Q: What does MACE-MPA-0 (machine-learned potential) give for PdNiGeSi (Pmc21) (remark: without LO-TO splitting)?
A: The highest phonon wavenumber at q = 0 (without LO–TO splitting) is 331 cm⁻¹.

Q: What does SevenNet-l3i5 (machine-learned potential) give for Ga3Al2P3As2 (Imm2) (remark: without LO-TO splitting)?
A: The highest phonon wavenumber at q = 0 (without LO–TO splitting) is 407 cm⁻¹.

Task: estimate the MACE-MPA-0 (machine-learned potential) result for PtCu4 intermetallic (Immm, orthorhombic) (remark: without LO-TO splitting).
Answer: highest phonon wavenumber at q = 0 (without LO–TO splitting) 218 cm⁻¹

Q: What does PBEsol give for In4GaPAs4 (I-4m2, tetragonal) (remark: without LO-TO splitting)?
A: The highest phonon wavenumber at q = 0 (without LO–TO splitting) is 306 cm⁻¹.

Q: What does PBE give for the gallium aluminum arsenide Ga4AlAs5 (Cm, monoclinic) (remark: without LO-TO splitting)?
A: The highest phonon wavenumber at q = 0 (without LO–TO splitting) is 348 cm⁻¹.

Task: estimate the PBE+D3(BJ) result for As4P3Br3 (Cm, monoclinic) (remark: without LO-TO splitting).
Answer: highest phonon wavenumber at q = 0 (without LO–TO splitting) 368 cm⁻¹

Task: estimate the PET-OMat-S (machine-learned potential) result for the tantalum tungsten molybdenum silicide Ta2WMoSi8 (Cmm2, orthorhombic) (remark: without LO-TO splitting).
Answer: highest phonon wavenumber at q = 0 (without LO–TO splitting) 392 cm⁻¹

Task: estimate the Stillinger-Weber (force field) result for Cd2Hg2SeTe3 (R3m, rhombohedral) (remark: without LO-TO splitting).
Answer: highest phonon wavenumber at q = 0 (without LO–TO splitting) 219 cm⁻¹

Task: estimate the PBE result for Te5Se (P2, monoclinic) (remark: without LO-TO splitting).
Answer: highest phonon wavenumber at q = 0 (without LO–TO splitting) 163 cm⁻¹

Q: What does PET-OMat-S (machine-learned potential) give for Ga2AlAs2Sb (P3m1, trigonal) (remark: without LO-TO splitting)?
A: The highest phonon wavenumber at q = 0 (without LO–TO splitting) is 320 cm⁻¹.

Q: What does PET-MAD-S 1.6 (machine-learned potential) give for the tungsten molybdenum silicide WMoSi4 (Cmmm, orthorhombic) (remark: without LO-TO splitting)?
A: The highest phonon wavenumber at q = 0 (without LO–TO splitting) is 438 cm⁻¹.

Task: estimate the PBEsol result for CoCu (P63/mmc) (remark: without LO-TO splitting).
Answer: highest phonon wavenumber at q = 0 (without LO–TO splitting) 284 cm⁻¹

Task: estimate the PET-MAD-S 1.6 (machine-learned potential) result for Mg3ZnIn2 intermetallic (P-62m, hexagonal) (remark: without LO-TO splitting).
Answer: highest phonon wavenumber at q = 0 (without LO–TO splitting) 245 cm⁻¹

Task: estimate the PET-MAD-S 1.6+D3(BJ) (machine-learned potential) result for PtPdTe4 (P21/c) (remark: without LO-TO splitting).
Answer: highest phonon wavenumber at q = 0 (without LO–TO splitting) 154 cm⁻¹

Task: estimate the PET-OMat-S (machine-learned potential) result for Ta3Ge2Si4 (C222) (remark: without LO-TO splitting).
Answer: highest phonon wavenumber at q = 0 (without LO–TO splitting) 392 cm⁻¹

Task: estimate the LDA result for the titanium cobalt nickel silicide TiCoNiSi6 (I4mm, tetragonal) (remark: without LO-TO splitting).
Answer: highest phonon wavenumber at q = 0 (without LO–TO splitting) 430 cm⁻¹